Formula; Symmetry; Case; Functional; Tensile surface stress τ averaged over in-plane directions [N/m]
InMgCa3; Cmcm, no. 63; (010) slab, terminated by 2 Ca over MgIn; DFT-r2SCAN; 0.3
Os; P63/mmc; (10-11) surface, ending in Os over Os; DFT-r2SCAN; 4.0
NiY2As2; P63/mmc, no. 194; (10-14) slab, terminated by As over Y; DFT-r2SCAN; 1.2
ThPS; P4/nmm, no. 129; (100) slab, terminated by ThPS over ThPS; DFT-r2SCAN; 0.5
AgYSe2; P-421m, no. 113; (001) slab, terminated by 2 Se over Y; DFT-r2SCAN; 1.0
CsCl-type ruthenium monosilicide; Pm-3m, no. 221; (111) slab, terminated by half a layer of Si over Ru; DFT-r2SCAN; 2.2
Co3YP2; Pmmn, no. 59; (001) slab, terminated by Y over 2 Co; DFT-r2SCAN; -0.4
CePd2As2; I4/mmm; (001) surface, ending in half a plane of Pd over As; DFT-r2SCAN; 0.2
lead diselenide; C2/m, no. 12; (10-1) slab, terminated by Se over Se and Pb; r²SCAN+rVV10; 0.6
Zn4MgSe5; P3m1, no. 156; (11-20) slab, terminated by Zn4MgSe5 over Zn4MgSe5; DFT-r2SCAN; 0.3
Cu2ScSi2; I4/mmm, no. 139; (103) slab, terminated by Cu over Si; DFT-r2SCAN; 1.2
ScSe2; C2/m; (001) surface, ending in Se over ScSe; DFT-r2SCAN; 0.3
antiferroelectric sodium cyanide; -; (010) slab, terminated by NaCN over NaCN; DFT-r2SCAN; 0.4
ZnMgSe2; I-42d, no. 122; (110) slab, terminated by ZnMgSe2 over ZnMgSe2; r²SCAN+rVV10; 0.2
potassium tetrafluorocuprate(II); Cmce, no. 64; (001) slab, terminated by F over K2CuF2; DFT-r2SCAN; 0.2
fcc cesium; -; (110) slab, terminated by half a layer of Cs over Cs; DFT-r2SCAN; 0.0
Ir2CuO6; P42/mnm, no. 136; (101) slab, terminated by half a layer of Cu over O; DFT-r2SCAN; -1.1
ZnCd2Se2S; Cmc21, no. 36; (110) slab, terminated by ZnS over CdSe; r²SCAN+rVV10; 0.0
Ag3F4; P63/m, no. 176; (0001) slab, terminated by Ag3F4 over Ag3F4; DFT-r2SCAN; 1.2
β-molybdenum diboride; R-3m, no. 166; (10-11) slab, terminated by B over B and Mo; DFT-r2SCAN; 2.3
RuTi3O8; Immm, no. 71; (101) slab, terminated by half a layer of O over half a layer of RuO2, half a layer of O and Ti; DFT-r2SCAN; -0.5
CrB-type tantalum monoboride; -; (010) slab, terminated by B over Ta; DFT-r2SCAN; 3.1
Pt2CaSi2; P4/nmm, no. 129; (101) slab, terminated by half a layer of Ca over PtSi; DFT-r2SCAN; 1.4
iron dinitride; Pnnm, no. 58; (101) slab, terminated by N over Fe; DFT-r2SCAN; -1.4